Computed values

- SnSi5 (space group Imm2, orthorhombic): GLLB-SC (remark: doubtful) CBM effective mass 0.26 m0
- Li2VBiO6 (space group R3, rhombohedral): PBEsol (remark: doubtful) CBM effective mass 0.64 m0
- CaTiO3 (space group Pm-3m), on the lattice of CaZrO3: PBEsol CBM effective mass 0.64 m0
- rock-salt PbSe: r2SCAN CBM effective mass 0.15 m0; vs experiment: electron mass = 0.3 m_e (average weighted mass)
- CdI2-type MgI2 (space group P-3m1), +2.4% biaxial strain in the (0001) plane: vdW-DF2 CBM effective mass 0.26 m0
- Ca2ZrTiO6 (space group Pmm2, orthorhombic): PBE (remark: doubtful) CBM effective mass 1.00 m0
- PbSi5N8 (space group Pm, monoclinic): GFN1-xTB (tight binding) (remark: doubtful) CBM effective mass 1.62 m0
- Ca4SbB3O10 (space group Cm): PBE CBM effective mass 0.90 m0
- GaTe, atomically thin sheet, with the lattice vectors of GaSe: r2SCAN CBM effective mass 0.28 m0
- InGa4AlN6 (space group P3m1, trigonal), under uniaxial strain of -1% in the [0001] direction: PBEsol CBM effective mass 0.17 m0
- GeSi2O6 (space group C2, monoclinic), biaxially strained by +3% in the (001) plane: PBEsol CBM effective mass 0.53 m0
- PbF2 (space group P2_12_12_1, orthorhombic), shear strain of +2.25% between the [100] and [010] directions: PBEsol CBM effective mass 0.74 m0
- Zr2TiGeO8 (space group Cm, monoclinic), biaxially strained by -3.6% in the (010) plane: PBEsol (remark: doubtful) CBM effective mass 4.18 m0
- MgCdSn2O4 (space group Pm, monoclinic): r2SCAN CBM effective mass 0.44 m0
- Al3PAs2 (space group Imm2, orthorhombic): revPBE (remark: doubtful) CBM effective mass 0.33 m0
- SnO2 (space group P3_121, trigonal), biaxially strained by +1% in the (10-10) plane: PBE CBM effective mass 0.38 m0; vs experiment: unstrained SnO2 (rutile, P42/mnm): electron mass = 0.24 m_e